First-principles data

Compound & Case & Method & Remark & Shortest Rh–Rh bond length [Å] & Length of the longest rhodium–rhodium bond [Å] & Rh–N bond length to the adsorbate [Å] \\
\hline
pristine rhodium (111) substrate & surface Rh atom (bonded to 9 Rh, and to N of the adsorbate; 0.2 Å above the adsorbate-free surface's top heavy atom; one of 2 alike) beside the adsorbed product of the step Hf(NMe2)4 → Hf(NMe2)3* + NMe2*, adsorbed at an areal density of 1.01/nm² & r2SCAN+rVV10 & the product may have lower forms & 2.60 & 2.81 & 2.16 \\